DFT results

Calculations on diffusive transport of silver along the Ir(111)/TiN(111) coincidence interface (TiN terminated by Ti) (coincidence-site match of 16:13 surface cells, θ = 13.9°, TiN strain 0.8%, 0.8%) with DFT (PBEsol) (remark: the same calculation in r2SCAN missed its lab check; an idealized interface; metastable, as the host can rebuild around the defect) yield a migration barrier of the Ag_Ir–V_Ir complex in the [$\bar{1}$01] direction of 2.71 eV and a migration barrier of the Ag_Ir–V_Ir complex in the [1$\bar{2}$1] direction of 2.71 eV.